DFT results

We ran vdW-DF-C09 on tetragonal Al2LaPtZn (I4mm, #107) (fixed SrPtZnAl2 cell) and found that its average DOS within approximately ±0.2 eV of the Fermi level is 0.587 states/eV per atom.
When hexagonal Ru2Ti (P-6m2, #187) is calculated with vdW-DF3-opt2, the average DOS within approximately ±0.2 eV of the Fermi level is 1.255 states/eV per atom.
We ran HSEsol on tetragonal Pd2RhSn (P4/mmm, #123) and found that its average DOS within approximately ±0.2 eV of the Fermi level is 0.641 states/eV per atom and its mean Fermi velocity ⟨vF⟩ is 3.943 10⁵ m/s.
When rhombohedral Ba2IrNi (R3m, #160) is calculated with vdW-DF2, the average DOS within approximately ±0.2 eV of the Fermi level is 1.175 states/eV per atom, the mean Fermi velocity ⟨vF⟩ is 1.828 10⁵ m/s and the maximum site-projected spin moment is 0.000 Bohr magnetons.
When L1₁-ordered CuPt is calculated with optB88-vdW, the average DOS within approximately ±0.2 eV of the Fermi level is 0.466 states/eV per atom and the mean Fermi velocity ⟨vF⟩ is 6.934 10⁵ m/s.
We ran PBEsol+D3(BJ) on Au2HgSnS3Te (Cm) and found that its average DOS within approximately ±0.2 eV of the Fermi level is 0.110 states/eV per atom.
We ran LDA on monoclinic MoAs2 (molybdenum diarsenide) (C2/m, #12) (ε_[001] = +1.5%, uniaxial) and found that its average DOS within approximately ±0.2 eV of the Fermi level is 0.356 states/eV per atom.
We ran vdW-DF on monoclinic Cu2GeMnSe3Te (Cm, #8) and found that its average DOS within approximately ±0.2 eV of the Fermi level is 0.107 states/eV per atom, its spin polarization around the Fermi energy is -4.57 % and its maximum site-projected spin moment is 4.309 Bohr magnetons.
We ran HSE06 on trigonal Au2Pt (P-3m1, #164) and found that its average DOS within approximately ±0.2 eV of the Fermi level is 0.322 states/eV per atom and its mean Fermi velocity ⟨vF⟩ is 10.39 10⁵ m/s.
We ran r²SCAN-L on tetragonal Co2F2OSe2Sr2 (I4/mmm, #139) (under 12 GPa pressure) (remark: doubtful) and found that its average DOS within approximately ±0.2 eV of the Fermi level is 0.282 states/eV per atom.
We ran LDA on rhombohedral Au2PdSn (R3m, #160) and found that its average DOS within approximately ±0.2 eV of the Fermi level is 0.424 states/eV per atom and its mean Fermi velocity ⟨vF⟩ is 7.861 10⁵ m/s.
We ran r²SCAN on orthorhombic AgNiY2 (Amm2, #38) (+6.75% [001]/[100] shear strain) and found that its average DOS within approximately ±0.2 eV of the Fermi level is 0.634 states/eV per atom, its mean Fermi velocity ⟨vF⟩ is 4.092 10⁵ m/s, its strain energy per atom is 8.229 meV atom⁻¹ and its shearing stress is 1.783 GPa.
When orthorhombic NbPt2 (Immm, #71) (+4.5% [100]/[001] shear strain) is calculated with BEEF-vdW, the average DOS within approximately ±0.2 eV of the Fermi level is 0.599 states/eV per atom, the mean Fermi velocity ⟨vF⟩ is 5.784 10⁵ m/s, the strain energy per atom is 7.432 meV atom⁻¹ and the shearing stress is 3.224 GPa.
When NbWPt2 (Pmmm) is calculated with r²SCAN, the average DOS within approximately ±0.2 eV of the Fermi level is 0.703 states/eV per atom, the mean Fermi velocity ⟨vF⟩ is 4.103 10⁵ m/s, the orientationally averaged unscreened plasma frequency is 5.859 eV and the orientation-averaged ρλ product is 8.483 10⁻¹⁶ Ω m².
When tetragonal AgCuHf (P4/nmm, #129) is calculated with optB86b-vdW, the average DOS within approximately ±0.2 eV of the Fermi level is 0.535 states/eV per atom.
We ran AM05 on YZnGa3 (I4mm) and found that its average DOS within approximately ±0.2 eV of the Fermi level is 0.203 states/eV per atom.
We ran HSE06 on ScSnO2 (R-3m) (on the lattice of InSnO2) and found that its average DOS within approximately ±0.2 eV of the Fermi level is 0.111 states/eV per atom.
When HfPtNi2 (P4/mmm) is calculated with MS2, the average DOS within approximately ±0.2 eV of the Fermi level is 0.248 states/eV per atom and the mean Fermi velocity ⟨vF⟩ is 2.713 10⁵ m/s.
We ran GGA-PBEsol on orthorhombic CHf2N3Ti2 (Pmmm, #47) and found that its average DOS within approximately ±0.2 eV of the Fermi level is 0.339 states/eV per atom, its Voigt–Reuss–Hill shear modulus is 188.7 GPa, its Young's modulus E in the Hill approximation is 460.9 GPa, its VRH Poisson's ratio is 0.222, its polycrystalline P-wave velocity is 7.303 km/s and its isotropic aggregate VS is 4.367 km/s.
When monoclinic AgAuPt2 (P2/m, #10) is calculated with HISS, the average DOS within approximately ±0.2 eV of the Fermi level is 0.316 states/eV per atom and the mean Fermi velocity ⟨vF⟩ is 9.367 10⁵ m/s.
When NbZnPt2 (P4/mmm) is calculated with r²SCAN, the average DOS within approximately ±0.2 eV of the Fermi level is 0.697 states/eV per atom and the mean Fermi velocity ⟨vF⟩ is 3.629 10⁵ m/s.
When CuAl7 (P4/mmm) (on the lattice of AgAl7) is calculated with r²SCAN (remark: doubtful), the average DOS within approximately ±0.2 eV of the Fermi level is 0.343 states/eV per atom.
When orthorhombic In4Rh3 (Cmmm, #65) is calculated with GGA-PBEsol, the average DOS within approximately ±0.2 eV of the Fermi level is 0.477 states/eV per atom, the Voigt–Reuss–Hill shear modulus is 57.25 GPa, the Young's modulus E in the Hill approximation is 151.5 GPa, the VRH Poisson's ratio is 0.323, the polycrystalline P-wave velocity is 4.663 km/s and the isotropic aggregate VS is 2.383 km/s.
When orthorhombic Ir5Mo (Cmmm, #65) (under 8 GPa pressure) is calculated with HSE06, the average DOS within approximately ±0.2 eV of the Fermi level is 0.484 states/eV per atom.
When HfZrV2Si2 (I4mm) is calculated with SCAN, the average DOS within approximately ±0.2 eV of the Fermi level is 0.504 states/eV per atom.
We ran SCAN on Z-phase CrNTa (P4/nmm, #129) and found that its average DOS within approximately ±0.2 eV of the Fermi level is 0.329 states/eV per atom.
We ran GGA-PBEsol on monoclinic CoSi2Zr2 (C2/m, #12) (ε_[100] = -3%, uniaxial) and found that its average DOS within approximately ±0.2 eV of the Fermi level is 0.644 states/eV per atom, its strain energy per atom is 9.352 meV atom⁻¹ and its uniaxial stress (tension positive) is -6.485 GPa.
When tetragonal Cd4Co (I4/m, #87) ((001) biaxial strain, ε = +2.25%) is calculated with GGA-PBEsol, the average DOS within approximately ±0.2 eV of the Fermi level is 0.498 states/eV per atom, the strain energy per atom is 3.810 meV atom⁻¹ and the avg. in-plane stress (+ = tension) is 1.386 GPa.
When orthorhombic AlMgZr2 (Cmmm, #65) (fixed Zr2ZnAl cell) is calculated with MS-PBEl, the average DOS within approximately ±0.2 eV of the Fermi level is 0.777 states/eV per atom.
When hexagonal B6Hf2Zr (P6/mmm, #191) is calculated with r²SCAN+D3(BJ)-ATM, the average DOS within approximately ±0.2 eV of the Fermi level is 0.091 states/eV per atom.
When rhombohedral Al2N (R-3m, #166) is calculated with MVS, the average DOS within approximately ±0.2 eV of the Fermi level is 0.146 states/eV per atom.
We ran rMS-RPBEl on orthorhombic Au3In (Pmmn, #59) (under 6 GPa pressure) and found that its average DOS within approximately ±0.2 eV of the Fermi level is 0.288 states/eV per atom.